Calculated properties

1. amorphous In-Ga oxide (In:Ga = 3:1), In atom (bonded to 5 O; 3.71 Å from the defect) at interstitial H (charge -1; as H on metal; nearest metals In at 1.8 Å, In at 2.1 Å, In at 2.8 Å, In at 2.9 Å and In at 3.5 Å): LAK on r2SCAN geometries (remark: such values missed their lab check, which had only other elements; a learned potential made the glass; usually not the lowest form at this charge) quadrupole coupling C_Q of ¹¹⁵In -113 MHz
2. NbC (space group Fm-3m, no. 225), silver interstitial migration: RPBE on r2SCAN geometries (remark: not checked against measurements; the ideal crystal is unstable in this method) migration barrier (in all three dimensions) 3.29 eV, solution energy at the highest saddle (against bulk Ag) 11.91 eV, energy of the true interstitial above the lowest form, where it takes a host atom's site 1.48 eV, migration barrier as a true interstitial, never resting on a host atom's site 1.80 eV
3. TaSi2 (space group P6222, no. 180), C40 structure, in tension along [2-1-10], other stresses relaxed: r²SCAN (remark: not checked against measurements) engineering tensile strain at the peak stress 17.5 %
4. gaseous AsMe2(OtBu)⁺, doublet, cation of: (tert-butoxy)dimethylarsine: ωB97X-D3(BJ) shortest As-C distance (center to ligand) 1.910 Å, longest As-C distance (center to ligand) 1.925 Å, As-O distance 1.708 Å, C-As-C angle 110 degrees, smallest C-As-O angle 102 degrees, largest C-As-O angle 113 degrees
5. TiN(001)/a-Ta2O5/TiN(001) stack, N atom (bonded to 5 Ti at 2.07 to 2.14 Å; in the electrode's outer plane) in a stack: r2SCAN ΔSCF (remark: atoms' shifts narrowly missed their lab check; one small model of the interface) core-level N 1s binding energy (from the Fermi level, calibrated to one measured line) 396.60 eV, core-level N 1s binding-energy shift (relative to the mean line inside the electrode) -0.56 eV
6. H at an interstitial site in amorphous Sn-Zn oxide (Sn:Zn = 2:1 at. ratio), mean over sites: r²SCAN (remark: a learned potential made the glass; not checked against measurements) lowest single-hop barrier (charge +1, the proton moves to another O) 0.60 eV
7. N2H4* → NH2NH* + H* step on the (10-15) facet of Ru precovered with 0.6 p-cymene per nm², 1.69 nm² cell, cymene: p-cymene: harmonic transition-state theory on RPBE//rev-vdW-DF2 (remark: the search may have missed a lower arrangement of the layer) log10 of the forward rate constant in s⁻¹ (200 °C) 7.5, log10 of the forward rate constant in s⁻¹ (300 °C) 8.5, log10 of the forward rate constant in s⁻¹ (400 °C) 9.2, log10 of the backward rate constant in s⁻¹ (300 °C, per site at unit coverages) 5.9
8. α-cristobalite SiO2(101) with 4.9 single Si-OH groups per nm², reaction O-Ga(NMe2)2* + H → O-Ga(NMe2)(NMeCH2)* + H2 (hydrogen abstraction by a radical; following O-H* + Ga(NMe2)3 → O-Ga(NMe2)2* + HNMe2; the grafted Ga is bonded to one O and one OH of the surface), 1.63 nm² cell: HSE06-D3(BJ)//r2SCAN+rVV10 (remark: not checked against measurements) activation barrier (from the adsorbed state) 0.05 eV, transition-state energy (relative to the separated reactants) 0.10 eV, reverse barrier (from the adsorbed products) 0.56 eV
9. SiH2Cl2* on Si-terminated C54-TiSi2(111) with 4.4 preadsorbed CH3CH(CH3)O* per nm², 1.36 nm² cell: rev-vdW-DF2 (remark: this method missed its lab check on clean surfaces; the surface itself rearranges; the layer rearranges into a lower form than its reference; an adsorbed state may be short-lived; the search may have missed a lower arrangement of the layer; it binds differently on the clean surface) change in adsorption energy from the clean surface (positive if weaker) 0.21 eV
10. amorphous oxide with a metal composition of In:Ga:Zn = 1:3:2, O atom (bonded to 2 Ga and 1 Zn; 3.55 Å from the defect) at interstitial H (charge +1; as a hydroxyl; nearest metals Ga at 2.4 Å, Zn at 2.6 Å, In at 3.0 Å, Ga at 3.1 Å and Zn at 3.3 Å): LAK on r2SCAN geometries (remark: such values missed their lab check; a learned potential made the glass) quadrupole coupling C_Q of ¹⁷O -3.48 MHz
11. gaseous BMe2Ph, name: dimethyl(phenyl)borane: binary-encounter-Bethe (BEB) theory on G0W0 levels//ωB97X-D3(BJ) (remark: not checked against measurements) total electron-impact ionization cross section at 70 eV 22.7 Å², total electron-impact ionization cross section at 100 eV 21.9 Å², total electron-impact ionization cross section at 200 eV 17.1 Å², total electron-impact ionization cross section at 500 eV 9.90 Å², total electron-impact ionization cross section at 1000 eV 5.97 Å²
12. hexagonal BN, Al_B-C_B associate, at the measured lattice, charge -1, C1 symmetry, local vibrational mode: the only one: r²SCAN (remark: the defect's name may not fit its relaxed structure; may lie within the host's longitudinal optical band) harmonic wavenumber 1558 cm-1
13. a-Ga-Zn-O (cation ratio Ga:Zn = 1:1), O atom (bonded to 2 Ga and 1 Zn at 1.81 to 1.98 Å), defect-free, quenched sample 3: r2SCAN with semicore states (remark: such values missed their lab check; a learned potential made the glass) quadrupole coupling C_Q of ¹⁷O 5.14 MHz
14. alpha-quartz GeO2 (space group P3121), Si on Ge's site, charge 0, C2 symmetry: r²SCAN mean distance from Si to 4 O neighbours (for the defect's Si) 1.627 Å, net spin moment 0 μB
15. hexagonal La2O3 (space group P-3m1, no. 164), Mn_La center, charge -1, spin 5/2, about C3v symmetry, nucleus: O with 1 Mn at 2.08 Å and 3 La at 2.41 to 2.48 Å, 2.08 Å from the atom with the most spin, mean of 3 alike: DD-PBE0 on HSE06 geometries isotropic ¹⁷O hyperfine coupling a -4.10 MHz, axial ¹⁷O hyperfine coupling b (A∥ = a + 2b) 0.41 MHz, quadrupole coupling eQVzz/h of ¹⁷O -1.55 MHz, net spin on the atom (in its Voronoi cell) 0.066 electrons
16. InGaZnO4 (space group P2/m, no. 10), Al_Ga-O_i associate, with its cations ordered, net spin 0 μB at charge +2 and 1 μB at charge +1: HISS (remark: one vibration describes it poorly; such values missed their lab check) effective phonon energy (charge +2, along the +2/+1 configuration coordinate) 47 meV, effective phonon energy (charge +1, along the +2/+1 configuration coordinate) 33 meV
17. Ga2O3 in the amorphous state, O atom (bonded to 3 Ga; 2.83 Å from the defect) at an O vacancy (charge 0; the missing O was bonded to 3 Ga; nearest metals Ga at 1.4 Å, Ga at 1.7 Å, Ga at 2.5 Å, Ga at 3.3 Å and Ga at 3.4 Å): HSE06 on r2SCAN geometries (remark: such values missed their lab check; a learned potential made the glass) quadrupole coupling C_Q of ¹⁷O 6.82 MHz
18. wurtzite AlN (space group P63mc), Se on N's site, charge +1: HSE06 (partly with r2SCAN force constants) + T-matrix (remark: not checked against measurements; the defect's scattering is probably a little low; a charged defect's resonance can depend on the cell's size) lowest resonant phonon-scattering frequency (sharp or broad, from the scattering phase shifts) 3.9 THz
19. amorphous Ga-Zn oxide (Ga:Zn = 1:5), O atom (bonded to 4 Zn; 3.42 Å from the defect) at an O vacancy holding one H (charge -1; as H on metal; the missing O was bonded to 1 Ga and 3 Zn; nearest metals Ga at 1.7 Å, Zn at 1.8 Å, Zn at 2.3 Å, Zn at 2.6 Å and Zn at 3.1 Å): r²SCAN (remark: not checked against measurements; a learned potential made the glass; it may ionize in a larger cell; metals trap two of the electrons, and in HSE06 such forms are almost never as stable as charge +1; without the cell's charged background, about 0.2 eV higher per unit of positive charge; with the core hole its sign may differ) initial-state O 1s binding-energy shift (relative to its element's mean in the defect-free film) -0.43 eV, initial-state O 1s binding-energy shift (relative to the same atom without the defect) -0.46 eV
20. amorphous In-Ga-Zn oxide (In:Ga:Zn = 3:1:1), In atom (bonded to 5 O; to 6 O without the defect; 2.28 Å from the defect) at an O vacancy with one H 2.8 Å away (charge -1; as H on metal; the missing O was bonded to 3 In; the metals nearest to the vacant site are In at 1.6 Å, In at 1.8 Å, In at 2.3 Å, In at 3.2 Å and Ga at 3.6 Å): HSE06 on r2SCAN geometries (remark: such values missed their lab check, which had only other elements; a learned potential made the glass; it may ionize in a larger cell; metals trap two of the electrons, and in HSE06 such forms are almost never as stable as charge +1) quadrupole coupling C_Q of ¹¹⁵In -388 MHz
21. bare Rh(111) slab, surface Rh atom (bonded to 9 Rh, and to W of the adsorbate; 0.1 Å above the adsorbate-free surface's top heavy atom; one of 2 alike) beside the adsorbed product of the step WCl4* → WCl3* + Cl* (earlier: WCl5 dissociates at its bond to Cl), coverage 1.01 per nm²: RPBE ΔSCF on r2SCAN+rVV10 geometries (remark: its lab check passed, but had no case like this; the product may have lower forms) core-level Rh 3d5/2 binding energy (from the Fermi level, calibrated to one measured line) 307.21 eV, core-level Rh 3d5/2 binding-energy shift (relative to the substrate's own line) -0.01 eV
22. a-Ga-Zn-O (cation ratio Ga:Zn = 5:1), O atom (bonded to 3 Ga; to 4 Ga without the defect; 2.64 Å from the defect) at an O vacancy holding two H (charge +2; as one H on metal and a hydroxyl; the missing O was bonded to 3 Ga; nearest metals Ga at 1.6 Å, Ga at 2.6 Å, Ga at 3.0 Å, Ga at 3.3 Å and Ga at 3.3 Å): LAK on r2SCAN geometries (remark: such values missed their lab check; a learned potential made the glass) quadrupole coupling C_Q of ¹⁷O 3.59 MHz
23. O vacancy with added N near the interface of monoclinic HfO2(001) on amorphous SiO2, 0.8 Å into the monoclinic HfO2 from interface 2: HISS (remark: one site in one model; the same calculation in HSE06 missed its lab check) transition level above valence band of monoclinic HfO2 (+1/-1) 3.16 eV
24. zinc-blende GaP (space group F-43m), Ga on P's site, net spin 1 μB at charge -1 and 0 μB at charge -2: HISS (remark: from an extrapolated curve; such barriers missed their lab check, and real ones can be far lower) classical capture barrier from the configuration-coordinate curves (hole capture at charge -2) 1.61 eV